Computed values

Crystal  Space group  Case  Functional  Result
cubic perovskite SrNbO3  Pm-3m  +1% biaxial strain in the (001) plane  LDA  N(E) within ~0.2 eV of EF 0.252 states/eV per atom
HfZr4C2O3  R-3m, rhombohedral  -  PBEsol  N(E) within ~0.2 eV of EF 0.404 states/eV per atom
NiAs-type scandium monotelluride  -  +3% biaxial strain parallel to (0001)  SCAN  N(E) within ~0.2 eV of EF 0.674 states/eV per atom
RuCo3Si4  R3, rhombohedral  sheared by +4.5% between the [0001] and [1-100] axes  PBE  N(E) within ~0.2 eV of EF 0.639 states/eV per atom; spin polarization ratio near the Fermi energy -25.56 %; max. atomic spin moment ms 0.184 μ_B